Computed values

Crystal; Symmetry; System; Theory; Remark; Result
orthorhombic SiS2; -; I substitutional on S (I_S), 1 in 24; r²SCAN+D3(BJ)-ATM; -; "net spin moment of the cell 1 μB; largest spin moment on one atom 0.149 μB"
LaCrS3; Pnma; P substituting for S (next to 2 Cr), 1 in 24; PBEsol; -; "net spin moment of the cell 23 μB; largest spin moment on one atom 2.719 μB"
LiBC4N4; P-43m; Zn substituting for B, 1 in 4; r²SCAN+rVV10; -; "net spin moment of the cell 1 μB; largest spin moment on one atom 0.108 μB"
haydeeite (MgH6Cu3O6Cl2); -; F substitutional on O (F_O), 1 in 18; N12; -; "net spin moment of the cell 8 μB; largest spin moment on one atom 0.581 μB"
Ga3P2As; No. 186; neutral P monovacancy (V_P) (site 1 of 2), 36-atom cell; LDA; doubtful; "net spin moment of the cell 0.000 μB; largest spin moment on one atom 0.000 μB"
Ba2SiO4; No. 11; B substitutional on Si (B_Si), 1 in 8; MS-B86bl; -; "net spin moment of the cell 1.003 μB; largest spin moment on one atom 0.530 μB"
MnBaS2O8; No. 148; neutral O monovacancy (V_O) (3-fold site), 36-atom cell; r²SCAN+rVV10; -; "net spin moment of the cell 15 μB; largest spin moment on one atom 4.416 μB"
PuRb2Cl6; No. 164; Bi substitutional on Pu (Bi_Pu), 16.7% Bi; HSE06; -; "net spin moment of the cell 19 μB; largest spin moment on one atom 4.239 μB"
wolframite-type MoNiO4; -; Ta substitutional on Mo (Ta_Mo), 1 in 4; Hartree-Fock; doubtful; net spin moment of the cell 7 μB
YBr3; -; neutral Br monovacancy (V_Br) in a sheet, 32-atom cell; HSE06; -; net spin moment of the cell 1 μB
zinc-blende GaN; F-43m; Au substituting for Ga, 1 in 16; PBEsol; -; "net spin moment of the cell 2 μB; largest spin moment on one atom 0.516 μB"
SnGa2ZnN4; No. 25; vanadium substitutional on Sn, 1 in 4; PBEsol; -; "net spin moment of the cell 0.969 μB; largest spin moment on one atom 0.728 μB"